DFT results

PET-OMat-S (machine-learned potential) gives La<sub>6</sub>AgGa [I4/mmm] a formation energy per atom of -0.2 eV atom⁻¹.
PET-OMAD-S (machine-learned potential) gives a Pb dopant on a Nb site (5-fold site) in BaNb<sub>4</sub>O<sub>6</sub> [P4/mmm] (1 of 16 replaced) a substitution energy of 5.1 eV.
r2SCAN+D3(BJ) gives W2SnS4Se2 [Cm] a direction-averaged hole mass m<sub>h</sub> (harmonic mean) of 0.930 m₀.
HSE06 gives In<sub>2</sub>Ga<sub>5</sub>P<sub>2</sub>As<sub>5</sub> [Cm] a theoretical largest gap near E<sub>F</sub> of 1.262 eV and a theoretical gap between the highest occupied and lowest unoccupied levels of 1.262 eV.
HSE06 predicts that the neutral Se vacancy (site 4 of 4) in ZnIn<sub>3</sub>AsSe<sub>4</sub> [P1] (36-atom cell, μ<sub>i</sub> = μ<sub>i</sub>(pure element)) has a ΔE<sub>f</sub> of 2.2 eV.
vdW-DF2 predicts that the neutral Zn vacancy (site 1 of 2) in ordered Mg<sub>0.125</sub>Cd<sub>0.125</sub>Zn<sub>0.75</sub>Se [P-4m2] (supercell size: 32 atoms) (remark: doubtful: the moment doesn't fit the electron count, so bands are partly filled on this k-mesh) has a theoretical largest gap near E<sub>F</sub> of 1.292 eV and a theoretical gap between the highest occupied and lowest unoccupied levels of 0.000 eV.
r2SCAN gives the (110) surface of Sc2PtSn [P4/mmm] (6.9 Å film) an electron work function of 3.8 eV.
rev-vdW-DF2 gives Si substituting for Al in ZrNbAlC [P-3m1] (1 in 8) (remark: doubtful: it includes the strain energy of another functional's geometry) a substitution energy of -0.3 eV.
r2SCAN predicts that a Mo dopant on a vanadium site (site 1 of 2) in tavorite LiPVO<sub>4</sub>F (16.7% Mo-doped) (remark: doubtful: two programs disagree under PBEsol) has a largest local magnetic moment (spin contribution) of 1.926 μ_B.
r2SCAN+D3(BJ) predicts that a Sb dopant on a Ti site in D022 titanium trialuminide (11.1% Sb-doped) has an average DOS within approximately ±0.4 eV of the Fermi level of 0.376 states/eV per atom.
HSE06 predicts that a (101) slab of CoAu<sub>5</sub> (thickness ≈ 11 Å, indexed as {331} in the underlying cubic cell, Ag substituted for the outermost Au) has an average DOS within approximately ±0.2 eV of the Fermi level of 0.285 states/eV per atom, a spin polarisation near the Fermi level of -11.16 % and a largest local magnetic moment (spin contribution) of 2.409 μ_B.
r2SCAN gives the (010) surface plane of K<sub>2</sub>MgH<sub>3</sub>F [Immm] (slab thickness = 10.1 Å) a specific surface energy of 0.4 J m-2.
mBEEF gives W substituting for Cu in delafossite LaCuO2 [R-3m] (1 in 8) (remark: doubtful: differences from other cells or methods may come from unequal k-meshes, smearings or other settings) a largest local magnetic moment (spin contribution) of 0.810 μ_B.
r2SCAN gives Fe<sub>6</sub>CoNi [R-3m] an average DOS within approximately ±0.4 eV of the Fermi level of 0.463 states/eV per atom, a spin polarisation near the Fermi level of -39.01 % and a largest local magnetic moment (spin contribution) of 2.985 μ_B.
r2SCAN gives the (110) surface plane of Co<sub>2</sub>Pt<sub>2</sub>NiAl [P4mm] (slab thickness = 3.8 Å) a theoretical band gap E<sub>g</sub> of 0.0 eV.
GAM gives As substituting for Pd in MoSi2-type Ti2Pd [I4/mmm] (1 in 9) an average DOS within approximately ±0.4 eV of the Fermi level of 0.856 states/eV per atom.